Task: estimate the result of a mean-field microkinetic model on r2SCAN+rVV10//rev-vdW-DF2 (worse than guessing on published processes) for W deposition on an W(110) substrate by thermal ALD with sequential exposures to WCl6 and then NH3 (doses: 10 Pa for 2 s then 100 Pa for 10 s, with 5 s purges) (remark: this model missed its lab check; saturation is unsure, as dense layers rebuild the surface; no growth of W; that may be false, as this functional puts deposition too far uphill).
Answer: net W GPC at 300 °C 0.00 atoms/nm² and net W GPC at 400 °C 0.00 atoms/nm²